DFT results

CuVO4 in Imma by r2SCAN+U+rVV10 -> shear modulus of elasticity 49 GPa, Young's modulus (Y) 127 GPa
Ba8Ca8Mo7SeF56 in P1 by r2SCAN+U -> shear modulus of elasticity 18 GPa, Young's modulus (Y) 49 GPa
niobium nickel silicide Nb3NiSi3 in C2/m by r2SCAN -> shear modulus of elasticity 106 GPa, Young's modulus (Y) 272 GPa
intermetallic Ni3Cu in I4/mmm by r2SCAN -> shear modulus of elasticity 88 GPa, Young's modulus (Y) 232 GPa